Calculated properties

Crystal  Case  Theory  Remark  Result
fluorinated m-HfO2(-111) slab with 18.3 F atoms per nm² of surface  O atom (bonded to C, and to Hf of the surface) of intact adsorbed acetylacetone (enol), coverage 0.76 per nm²  r²SCAN ΔSCF on r²SCAN+rVV10 geometries  its lab check passed, but had no case like this; the surface is metastable, as it has a lower form; a bond of the surface opens  O 1s binding energy (referenced to the vacuum level of the adsorbate-free surface, calibrated to one measured line) 539.66 eV; oxygen 1s core-electron binding energy shift (ΔCEBE) from the same level in the substrate 1.82 eV; initial-state part of BE(O 1s) − BE(substrate O 1s) 1.05 eV; O 1s core-level shift from the substrate line (final-state part only) 0.77 eV
amorphous SiO2 with 4.1 Si-CH3 per nm²  surface O atom (bonded to 2 Si, and to Al of the adsorbate; 1.5 Å below the adsorbate-free surface's top heavy atom) beside intact adsorbed AlMe2Cl, coverage 0.69 per nm²  r²SCAN ΔSCF on r²SCAN+rVV10 geometries  its lab check passed, but had no case like this; one small patch, and a learned potential made the glass  O 1s binding energy (referenced to the vacuum level of the adsorbate-free surface, calibrated to one measured line) 538.03 eV; oxygen 1s core-electron binding energy shift (ΔCEBE) from the same level in the substrate 0.69 eV; initial-state part of BE(O 1s) − BE(substrate O 1s) 0.76 eV; O 1s core-level shift from the substrate line (final-state part only) -0.07 eV
pristine p(2×2)-reconstructed Si(100) with buckled dimers  O atom (bonded to H and C) of intact adsorbed acetylacetone (enol), coverage 0.85 per nm²  HSE06 ΔSCF on r²SCAN+rVV10 geometries  at best metastable, as a reacted form is lower  O 1s binding energy (referenced to the vacuum level of the adsorbate-free surface, calibrated to one measured line) 536.99 eV
bare RuAl(110)  O atom (bonded to C and Ti, and to Ru of the surface) of intact adsorbed Ti(OMe)4, coverage 1.00 per nm²  r²SCAN ΔSCF on r²SCAN+rVV10 geometries  its lab check passed, but had no case like this  O 1s binding energy (referenced to the Fermi level, calibrated to one measured line) 531.10 eV
amorphous Al2O3 with 7.2 OH per nm²  surface O atom (bonded to 2 Al, and to Ti of the adsorbate; accepting an H bond from O; 2.4 Å below the adsorbate-free surface's top heavy atom) beside intact adsorbed TiCl4, coverage 0.90 per nm²  PBEsol ΔSCF on r²SCAN+rVV10 geometries  its lab check passed, but had no case like this; one small patch, and a learned potential made the glass; the surface is metastable, as it has a lower form  O 1s binding energy (referenced to the vacuum level of the adsorbate-free surface, calibrated to one measured line) 536.09 eV; oxygen 1s core-electron binding energy shift (ΔCEBE) from the same level in the substrate 0.05 eV
amorphous Ta2O5 film with TiN(001) top and bottom electrodes  O atom (bonded to 1 Ta at 1.85 Å and 1 Ti at 1.93 Å with an angle of 107°; 2.0 Å into the amorphous Ta2O5 from the electrode's outer plane) in a stack  PBEsol ΔSCF on r²SCAN geometries  atoms' shifts narrowly missed their lab check; one small model of the interface; the oxide's binding energies are probably too high  O 1s binding energy relative to the Fermi level, calibrated to one measured line 530.08 eV
monoclinic HfO2(010) between Pt(111) electrodes  O atom (bonded to 4 Hf at 2.07 to 2.33 Å; 4.1 Å into the monoclinic HfO2(010) from the electrode's outer plane) in a stack  PBEsol ΔSCF on r²SCAN geometries  atoms' shifts narrowly missed their lab check; one small model of the interface; the oxide's binding energies are probably too high  O 1s binding energy relative to the Fermi level, calibrated to one measured line 530.65 eV
amorphous SiO2 on amorphous InGaZnO4  mean line of the regular O atoms inside the amorphous SiO2 in a stack  PBEsol ΔSCF on HSE06 geometries  one small model of the interface; includes this model's interface dipole  energy of the O 1s core level below the valence band maximum (VBM) of amorphous InGaZnO4, calibrated to a single measured line 530.57 eV
amorphous InGaZnO4 with 6.9 OH groups/nm²  surface O atom (bonded to Zn and Ga, and to Ga of the adsorbate; 0.6 Å below the adsorbate-free surface's top heavy atom) beside the adsorbed product of the step O-GaMe2* + H2O → O-GaMe(OH)* + CH4 (earlier: GaMe3 binds at O-H and loses Me as CH4), coverage 0.86 per nm²  r²SCAN ΔSCF on r²SCAN+rVV10 geometries  its lab check passed, but had no case like this; one small patch, and a learned potential made the glass; the surface is metastable, as it has a lower form; the product may have lower forms  O 1s binding energy (referenced to the vacuum level of the adsorbate-free surface, calibrated to one measured line) 535.08 eV; oxygen 1s core-electron binding energy shift (ΔCEBE) from the same level in the substrate 0.54 eV; initial-state part of BE(O 1s) − BE(substrate O 1s) -0.04 eV; O 1s core-level shift from the substrate line (final-state part only) 0.58 eV
clean (110) surface of tungsten  O atom (in C5O5W; bonded to C, and to 2 W of the surface) of reacted W(CO)6 (split into C5O5W (on W) and CO (on W)), coverage 0.88 per nm²  PBEsol ΔSCF on r²SCAN+rVV10 geometries  its lab check passed, but had no case like this; other products may be lower  O 1s binding energy (referenced to the Fermi level, calibrated to one measured line) 531.57 eV
pristine (-111) facet of m-ZrO2  surface O atom (bonded to 2 Zr, and to Si of the adsorbate; 0.1 Å above the adsorbate-free surface's top heavy atom) beside reacted SiHCl3 (split into Cl2HSi (on O and Zr) and Cl (on Zr)), coverage 0.75 per nm²  r²SCAN ΔSCF on r²SCAN+rVV10 geometries  its lab check passed, but had no case like this; other products may be lower  O 1s binding energy (referenced to the vacuum level of the adsorbate-free surface, calibrated to one measured line) 536.68 eV; oxygen 1s core-electron binding energy shift (ΔCEBE) from the same level in the substrate 1.53 eV; initial-state part of BE(O 1s) − BE(substrate O 1s) 0.68 eV; O 1s core-level shift from the substrate line (final-state part only) 0.85 eV
clean (0001) surface of ruthenium  O atom (bonded to C, and to 3 Ru of the surface) of intact adsorbed acetone, coverage 0.99 per nm²  RPBE ΔSCF on r²SCAN+rVV10 geometries  -  O 1s binding energy (referenced to the Fermi level, calibrated to one measured line) 531.57 eV
clean, distorted cubic TaN(100) surface  O atom (in OH; bonded to H, and to Ta of the surface) of reacted acetic acid (split into C2H3O (on Ta) and OH (on Ta)), coverage 0.65 per nm²  PBEsol ΔSCF on r²SCAN+rVV10 geometries  its lab check passed, but had no case like this; the thin slab distorts; the surface is metastable, as it has a lower form; the slab is probably too thin, so it may be 0.4 eV off; other products may be lower  O 1s binding energy (referenced to the Fermi level, calibrated to one measured line) 531.36 eV
amorphous HfO2 film with TiN(001) top and bottom electrodes  O atom (bonded to 3 Hf at 2.01 to 2.27 Å; 1.7 Å from the defect's centre; 3.5 Å into the amorphous HfO2 from the electrode's outer plane) at an O vacancy (2.0 Å into the amorphous HfO2 from the electrode's outer plane) in a stack  PBEsol ΔSCF on r²SCAN geometries  atoms' shifts narrowly missed their lab check; one small model of the interface; the stack has a lower, rebuilt form; the oxide's binding energies are probably too high  O 1s binding energy relative to the Fermi level, calibrated to one measured line 531.40 eV
bare AlN(10-10)  O atom (in CHO2; bonded to C, and to Al of the surface; one of 2 alike) of reacted HCOOH (split into CHO2 (on Al) and H (on N)), coverage 1.08 per nm²  PBEsol ΔSCF on r²SCAN+rVV10 geometries  its lab check passed, but had no case like this; other products may be lower; less sure, as electrons probably drifted into a level that the hole pulls down  O 1s binding energy (referenced to the vacuum level of the adsorbate-free surface, calibrated to one measured line) 538.10 eV
amorphous SiO2 between Pt(111) electrodes  O atom (bonded to 1 Si at 1.62 Å and 2 Pt at 2.13 to 2.14 Å; 1.5 Å outside the electrode's outer plane) in a stack  r²SCAN ΔSCF  atoms' shifts narrowly missed their lab check; one small model of the interface; the stack has a lower, rebuilt form; the oxide's binding energies are probably too high  O 1s binding energy relative to the Fermi level, calibrated to one measured line 530.24 eV